In experiments on AgGaTe2 (I-42d), the band gap is 1.32 eV (chalcopyrite, direct). PBEsol gives chalcopyrite AgGaTe2 a calculated energy band gap of 0.27 eV.
HSEsol gives Al3 B3 Ga2 N8 in P-6m2, #187 a calculated energy band gap of 2.38 eV.
PBEsol gives Ag1 As1 Li2 S3 Se1 in Cm, #8 (+2.4% (100) biaxial strain) a calculated energy band gap of 1.06 eV.
HSE06 predicts that Sc2SiO5 in Pnma has a calculated energy band gap of 6.12 eV.